Calculated properties

Within transition-state theory with Eckart tunneling on ωB97M-V//ωB97X-D3(BJ), Ga(CH3)3 + CH3 → Ga(CH2)(CH3)2 + CH4 (abstraction, gas phase) is found to have a log10 of the ratio of reaction rate to collision rate at 100 °C in the high-pressure limit of -9.0, a log10 of the ratio of reaction rate to collision rate at 200 °C in the high-pressure limit of -7.9, a log10 of the ratio of reaction rate to collision rate at 300 °C in the high-pressure limit of -7.1 and a log10 of the ratio of reaction rate to collision rate at 400 °C in the high-pressure limit of -6.5.

Within r2SCAN+rVV10, a substitutional Fe impurity at the Sn site in α-SnO is found to have an unpaired-spin count for q = 0 of 4 and a m_loc(Fe), q = 0, PAW-sphere projection of 3.61 μ_B.

Within rev-vdW-DF2, Ti(CH3CH(CH3)OH)(CH3CH(CH3)O)3(NH) adsorbed on N/Ti-terminated TiN(100) is found to have a shortest Ti-N distance (adsorbate Ti, surface N) of 2.13 Å, a shortest adsorbate-surface Ti-Ti bond length of 2.88 Å, a shortest O-Ti distance (adsorbate O, surface Ti) of 2.08 Å, a shortest N-Ti distance (adsorbate N, surface Ti) of 2.05 Å, a longest intra-adsorbate C-C bond length of 1.53 Å and a maximum Ti–O bond distance in the adsorbate of 2.52 Å.

the gas-phase reaction SiCl2(NMe3) → SiCl2 + NMe3 was studied in ωB97M(2)//PBE0-D3(BJ) (remark: not checked against measurements), where its enthalpy of bond dissociation at 298 K equals 117.7 kJ/mol.